## K2ScTlI6 (space group R3), Te substituting for I (site 2 of 2), 1 in 24
DFT (r2SCAN) results
net spin magnetisation per cell: 1 μB
largest local spin magnetic moment μ$_{spin}$: 0.511 μB

## orthorhombic CaSn$_{2}$O$_{5}$ (calcium tin oxide) (space group Cmcm, orthorhombic), neutral vacancy on the Sn sublattice (V$_{Sn}$), supercell of 48 atoms
AM05 results
net spin magnetisation per cell: 2 μB
largest local spin magnetic moment μ$_{spin}$: 0.729 μB

## tetragonal RbKCaH$_{4}$ (rubidium potassium calcium hydride) (space group I4mm, tetragonal), neutral vacancy on the H sublattice (V$_{H}$) (site 3 of 3), supercell of 35 atoms
SCAN+rVV10 results
net spin magnetisation per cell: 1 μB
largest local spin magnetic moment μ$_{spin}$: 0.052 μB

## orthorhombic AlBN$_{2}$ (space group C222, orthorhombic), substitutional O on the N site (O$_{N}$) (next to 4 B), biaxial ε$_{∥}$ = +3% in (110) ({100} in cubic indices), 1/16 substitution
WC results
remark: doubtful
net spin magnetisation per cell: 0.010 μB
largest local spin magnetic moment μ$_{spin}$: 0.000 μB

## monoclinic La$_{2}$CrO$_{6}$ (lanthanum chromium oxide) (space group C2/c, monoclinic), substitutional Cl on the O site (Cl$_{O}$) (site 3 of 3), 1 out of 24
r2SCAN+rVV10 results
net spin magnetisation per cell: 1 μB
largest local spin magnetic moment μ$_{spin}$: 0.808 μB

## tetragonal ordered Ga$_{0.2}$Al$_{0.8}$Sb (space group I$\bar{4}$, tetragonal), neutral Cu interstitial (Cu$_{i}$), supercell of 30 atoms
B3LYP results
remark: doubtful
net spin magnetisation per cell: 0.500 μB
largest local spin magnetic moment μ$_{spin}$: 0.085 μB

## scheelite-type BaWO4 (space group I41/a), Cd substituting for W, 1 in 8
BLYP results
net spin magnetisation per cell: 4 μB
largest local spin magnetic moment μ$_{spin}$: 0.879 μB

## UCu5 (space group F-43m), neutral Cu-on-U antisite, 24-atom cell
DFT-PBEsol results
remark: doubtful: the cells may be in different spin or electronic states, so their differences needn't come from the stated change
net spin magnetisation per cell: 5.119 μB